Simulation summary

When Sn₄La₃ [Cmcm, #63] (structure optimized with r2SCAN, axes chosen so that c > b > a) is calculated with r2SCAN with spin–orbit coupling, the (ρ₀λ)_a, constant mean free path is 34.0 ×10⁻¹⁶ Ω m², the (ρ₀λ)_b, constant mean free path is 60.1 ×10⁻¹⁶ Ω m², the ρλ along the c axis at constant λ is 33.5 ×10⁻¹⁶ Ω m² and the ratio λ/⟨σ⟩ of mean free path to direction-averaged conductivity (constant λ) is 39.5 ×10⁻¹⁶ Ω m².